Calculated properties

DFT-PBEsol run on tetragonal Al₁₆Pd₃Y₄ (P4/mmm), wavelength: 633, thickness: 10 finished: yellowness b* = -1, chroma C* = 1, share of sunlight that a flat surface absorbs = 40 %, transmittance of daylight through a film 10 nm thick = 15 %, width of the hyperbolic range of photon energy = 0.00 eV, contrast of the reflectance between polarisations at 633 nm = 5 points
DFT-HSE06 run on cation-ordered wurtzite N₄WZn₃ finished: lattice thermal conductivity along a at 300 K by the Boltzmann equation in HSE06 = 36.42 W/(m K), lattice thermal conductivity along b at 300 K by the Boltzmann equation in HSE06 = 33.01 W/(m K), lattice thermal conductivity along c at 300 K by the Boltzmann equation in HSE06 = 40.95 W/(m K), free path beyond which half of the heat is carried at 300 K by the Boltzmann equation in HSE06 = 223.7 nm, mean lattice thermal conductivity with one isotope of each element at 300 K by the Boltzmann equation in HSE06 = 40.76 W/(m K), share of the heat-carrying phonons' scattering that is by four-phonon collisions at 300 K by the Boltzmann equation in HSE06 = 7.3 %